Calculated properties

Ni<sub>3</sub>AuO (Pm-3m, No. 221) by r2SCAN meta-GGA => ν<sub>VRH</sub> 0.379, polycrystalline longitudinal elastic wave velocity v<sub>l</sub> 4.878 km/s, transverse acoustic velocity v<sub>T</sub> in polycrystalline form 2.152 km/s, elastic Debye temperature θ<sub>D</sub> 322.3 K
Cu2ZnSnSSe3 (P1) by r2SCAN meta-GGA => unit-cell edge length a 5.624 angstrom, cell length b 5.629 angstrom, unit cell dimension c 6.876 angstrom, ρ<sub>calc</sub> 5.414 g/cc, average nearest-neighbour interatomic distance 2.364 angstrom
tungsten trisulfide (WS<sub>3</sub>) (P-42<sub>1</sub>m, No. 113) by GGA-PBEsol => ρ<sub>calc</sub> 4.657 g/cc, average nearest-neighbour interatomic distance 2.235 angstrom, unit-cell edge length a 9.208 angstrom, unit cell dimension c 4.711 angstrom, average distance from the S site to its first coordination shell 2.299 angstrom
HfTa<sub>3</sub>Zr<sub>4</sub> (Cmmm, No. 65) by r2SCAN meta-GGA => mean atomic volume 20.9 Å³/atom
BaPtSn (P213) by WC => calculated E<sub>gap</sub> 0.00 eV
BAlN<sub>2</sub> (Pca2<sub>1</sub>, No. 29), (001) plane strained biaxially by -3% by r2SCAN meta-GGA => longest B bond length in the first coordination shell 1.657 angstrom, out-of-plane strain normal to (001) 2.326 %
L12 FePd3 (Pm-3m), -2.4% uniaxial strain along [110], other dimensions held by MEAM (force field) => strain energy per atom 7.108 meV/atom, uniaxial stress (+ tensile, − compressive) -7.002 GPa
N (C2/c) by HSE06+D3 => m<sub>e</sub>* 1.88 mₑ
magnesium metagermanate (MgGeO<sub>3</sub>) (P4mm, No. 99), keeping the MgTiO<sub>3</sub> lattice by GGA-PBEsol => m<sub>e</sub>* 0.15 mₑ
Pt<sub>2</sub>Ag<sub>5</sub>Au<sub>5</sub> (Pmmm, No. 47), uniaxial strain ε = -2% along [010] by MS-B86bl => density of states N(E) averaged over approximately E<sub>F</sub> ± 0.4 eV 0.388 states/eV per atom
In2Al6As6BiSb (Cm), +4.5% shear strain between [100] and [010] by HSE06 hybrid DFT => calculated E<sub>gap</sub> 0.71 eV
Hf<sub>2</sub>NbSe<sub>3</sub>Te<sub>3</sub> (P3m1, No. 156), ε<sub>biax</sub> = +2% in the (0001) plane, all other strains zero by MS-PBEl => density of states N(E) averaged over approximately E<sub>F</sub> ± 0.2 eV 0.443 states/eV per atom